Calculations on an ordered monolayer of the carboxylic acid C9H18O2 (R-COOH → RCOO* + ½ H2, R = octyl) on bare Nb(110) (4.34 molecules per nm², 1 per cell) with r2SCAN+rVV10 on rev-vdW-DF2 geometries (remark: not checked against measurements; a carboxylate has bent over, and binds through its carbon too) yield a SAM formation energy per molecule vs the unfunctionalized surface and gas-phase precursor (negative if exothermic) of -4.04 eV.
Calculations on polar orthorhombic (Pca21) ZrO2 with Zn on 3.12% of the cation sites and compensating vacancies on 1.56% of the O sites ((111) film at -2% biaxial strain, one quasi-random Zr31ZnO63 cell, uniform polarization reversal with the polar and spacer layers swapping roles) with DFT-PBEsol (remark: not checked against measurements) yield a ΔEsw (switching barrier) of 36.0 meV per formula unit, an energy difference between the reversed and initial states at fixed dopant positions of 27.3 meV per formula unit and a Ps along c (ΔP/2) of 53.1 μC cm⁻².
With HSE06-D3(BJ)//r2SCAN+rVV10, we obtain for the reaction C(CH3)3* → H* + CH2C(CH3)2(g) (β-hydride elimination; the group's β H atom goes to a surface As atom that is bonded to its site) at two bonded surface atoms (Ga-C(CH3)3 and bare As) on otherwise clean GaAs(111)A-2×2 (1.66 nm² cell) (remark: not checked against measurements) a net reaction energy to the desorbed, separated products of 1.76 eV, a surface reaction energy excluding product desorption of 1.33 eV and a desorption energy of the gas-phase product of 0.42 eV.
With PBEsol + defect scattering theory, we obtain for interstitial N next to a vacancy of Al in Al3Ta [I4/mmm] (vacancy on the 2b Al site, D022 structure) (remark: not checked against measurements; only the initial slope, as a whole at.% may add far less; may not be converged with the cell's size; spin-orbit coupling would change it) an isotropic average of the dilute-limit defect resistivity per at.% of 57.4 μΩ cm per at.%.
Calculations on the Re_n cluster (n = 2) adsorbed on a 1T-phase HfS2 monolayer (unreacted with the surface) with r2SCAN+rVV10 (remark: this method missed its lab check; rests on an intact structure that is metastable against reacting with the surface; its magnetic state differs between methods; the flat form isn't level) yield a relative energy of the upright or heaped isomer with respect to the flat-lying isomer of -0.13 eV.
Calculations on an As dangling bond (backed by one Al, one Ga and one In) with added S near the interface of Al2O3 on As-terminated In0.5Ga0.5As(001) (0.8 Å into the In0.5Ga0.5As from interface 2, the lower As-terminated (001) face of In0.5Ga0.5As against Al2O3) with HISS (remark: one site in one model; the defect moves or rebonds away from this site; the site was built around H, so may be tight; a lower structure may be missing; the passivant also bonds to other atoms; not checked against measurements) yield a detachment energy of sulfur as a free atom, with the charge state staying at +1 of 2.68 eV and a sulfur binding energy referenced to the free atom (Fermi energy at the In0.5Ga0.5As valence-band maximum, positive if favourable) of 2.84 eV.
Calculations on interstitial Ir in amorphous GeO2 (mean over cells' lowest sites) with PBEsol on r2SCAN geometries (remark: not checked against measurements; a learned potential made the glass) yield a (+2/+3) defect level above the top of the valence band of 0.33 eV, a (+1/+2) defect level above the top of the valence band of 0.83 eV, a (0/+1) defect level above the top of the valence band of 1.96 eV and a (−1/0) defect level above the top of the valence band of 2.46 eV.
With binary-encounter-Bethe (BEB) theory on Hartree-Fock orbitals with an ωB97M-V threshold, we obtain for gaseous BHI2 (name: diiodoborane) (remark: this method missed its lab check) a maximum total EI cross section of 12.5 Å².
With r2SCAN+rVV10, we obtain for a C atom (in C4F6; bonded to F and 2 C, and to Ge of the surface) of reacted hexafluorobutadiene (inserted into a surface Ge-Si bond) on Si0.5Ge0.5(100) with all dimers as OH–Si–Ge–H, alternating in orientation along the row (coverage 0.82 per nm²) (remark: one random arrangement of the alloy; other products may be lower) a r(C-F) of 1.41 Å, a minimum bond distance r_min(C–C) of 1.49 Å, a max. C-C bond distance of 1.53 Å, a bond length between adsorbate C and surface Ge of 2.06 Å and a height above the topmost non-hydrogen atom of the adsorbate-free surface of 0.1 Å.
Calculations on a substitutional yttrium impurity at the titanium site in anatase titanium(IV) oxide (net spin 1 μB at charge 0 and 0 μB at charge -1) with DD-r2SCAN + one-dimensional multiphonon theory with HSE06 coupling (remark: the same atoms are lower as another defect; the host also self-traps holes; from an extrapolated curve; near or past the s-wave limit, so it only shows fast capture; such values missed their lab check badly, and real capture can be far faster) yield a direct multiphonon hole capture cross-section at 300 K, charge state -1 of 3.5e-14 cm².
Calculations on interstitial Ar in α-Ga2O3 [R-3c] with DD-RSH-CAM (remark: the carriers may be the host's own; a lower state may be missing; a further charge may be stable; this method missed its lab check) yield a lowest charge state that is stable of 0.00 e.
Calculations on an isolated S adatom on the bare TiC(100) surface with r2SCAN+rVV10 yield a shortest interatomic distance to C at the equilibrium adsorption site (lowest in energy) of 1.75 Å, a height above the topmost atom of the clean surface at the most stable adsorption site of 1.62 Å, a Bader charge in the most favourable adsorption site of -0.45 e and an unsigned Hirshfeld spin moment of the adatom in its ground-state adsorption site of 0.00 μB.
With rev-vdW-DF2, we obtain for Rh_2 on bare Si(100)-p(2×2) with tilted (buckled) dimers (lowest form found, including any reaction with the surface) (remark: the same calculation in r2SCAN+rVV10 missed its lab check; an atom lies within the surface; the lowest form lies wholly beneath the top layer; it reacts with the surface, and a lower structure may well be missing) a cluster binding energy per atom vs. separated adatoms on the surface (positive = bound) of 0.48 eV and an energy per atom relative to the bulk metal of 0.06 eV.
Calculations on an N atom (bonded to 2 C and Zr) of intact adsorbed ZrCp(NMe2)3 on amorphous Al2O3 with 7.2 OH per nm² (coverage 0.45 per nm²) with r2SCAN ΔSCF on r2SCAN+rVV10 geometries (remark: its lab check passed, but had no case like this; one small patch, and a learned potential made the glass; the surface is metastable, as it has a lower form; at best metastable, as a reacted form is lower; a bond of the surface opens) yield a N 1s binding energy (referenced to the vacuum level of the adsorbate-free surface, calibrated to one measured line) of 403.47 eV.
Calculations on the reaction RuH* → Ru* + H* on Al/Ru-terminated RuAl(110) with RPBE//rev-vdW-DF2 yield an activation energy from the adsorbed reactant of 0.13 eV.
With DFT-HSE06, we obtain for a pair made of a substitutional nitrogen impurity at the oxygen site and the yttrium vacancy in bixbyite yttrium sesquioxide (charge +1, spin 1/2, on the Y site with 6 O at a mean 2.28 Å, about C1 symmetry, nucleus: O with 4 Y at 2.23 to 2.33 Å, 3.14 Å from the atom with the most spin) a ¹⁷O isotropic hyperfine coupling constant of -1.93 MHz, an A_dip(¹⁷O) (A∥ = A_iso + 2A_dip) of -1.13 MHz, an electric quadrupole interaction constant eQV_zz/h of O-17 of -0.62 MHz, a η of 0.63, an integrated spin magnetization in the atom's Voronoi volume of 0.007 electrons and a net p-electron spin within the atom's projector augmented-wave sphere of 0.004 electrons.